Calculated properties

DD-RSH-CAM predicts that Te vacancy in WMoTe2Se2 (P-6m2) has an acceptor ionization energy (0/-) of 1.04 eV and an E<sub>CBM</sub> - E(0/-) of 0.01 eV.